- GaSH in P1, No. 1: rev-vdW-DF2 length of lattice vector a 3.597 Å, cell length b 3.597 Å, c-axis lattice parameter 10.30 Å, crystallographic density Dx 2.956 g/cc, average nearest-neighbor distance 1.816 Å
- Ca2ScPt7P3 in I-4m2, No. 119: DFT-r2SCAN length of lattice vector a 4.040 Å, c-axis lattice parameter 27.15 Å, crystallographic density Dx 11.87 g/cc, average nearest-neighbor distance 2.528 Å
- PbCd2ZnSe4 in Cm, No. 8, ε_biax = -0.8% in the (010) plane: DFT-HSE06 length of lattice vector a 15.37 Å, cell length b 4.329 Å, c-axis lattice parameter 8.086 Å, crystallographic density Dx 5.830 g/cc, average nearest-neighbor distance 2.587 Å, shortest Se–neighbor distance in the first coordination shell 2.443 Å
- 2H-copper aluminum oxide: DFT-HSE06 length of lattice vector a 2.856 Å, c-axis lattice parameter 11.31 Å, crystallographic density Dx 5.095 g/cc, average nearest-neighbor distance 1.877 Å, shortest Al–neighbor distance in the first coordination shell 1.908 Å, longest Al–X distance (X = first-shell neighbor) 1.908 Å; vs lab value: a = 2.863, c = 11.314 Å (delafossite, 2H); CuAlO2 (delafossite, R-3m): density = 5.06 g/cm³
- Au8AgSn2 in C2/m, No. 12: DFT-PBEsol length of lattice vector a 15.26 Å, cell length b 4.130 Å, c-axis lattice parameter 6.532 Å, crystallographic density Dx 16.02 g/cc, average nearest-neighbor distance 2.868 Å, β angle of the conventional unit cell 104.7 deg
- GeI3 in R-3, No. 148, at a pressure of 8 GPa: HSE06+D3 length of lattice vector a 6.571 Å, c-axis lattice parameter 19.52 Å, crystallographic density Dx 6.188 g/cc, average nearest-neighbor distance 2.439 Å, shortest I–neighbor distance in the first coordination shell 2.469 Å, longest I–X distance (X = first-shell neighbor) 2.469 Å
- Cr2Co3Sn2 in R3m, No. 160, ε_biax = +1% in the (0001) plane: DFT-PBEsol length of lattice vector a 4.167 Å, c-axis lattice parameter 19.72 Å, crystallographic density Dx 8.702 g/cc, average nearest-neighbor distance 2.472 Å, shortest Cr–neighbor distance in the first coordination shell 2.407 Å, longest Cr–X distance (X = first-shell neighbor) 2.850 Å
- double perovskite Cs2AgAuCl6 in I4/mmm, No. 139, uniaxial strain ∥ [001]: +1.6%: DFT-PBEsol length of lattice vector a 7.182 Å, c-axis lattice parameter 11.16 Å, crystallographic density Dx 4.519 g/cc, average nearest-neighbor distance 2.598 Å, shortest Cl–neighbor distance in the first coordination shell 2.329 Å, longest Cl–X distance (X = first-shell neighbor) 2.370 Å; vs lab value: unstrained Cs2AgAuCl6 (tetragonal perovskite superlattice, I4/mmm): a = 7.38, c = 11.01 Å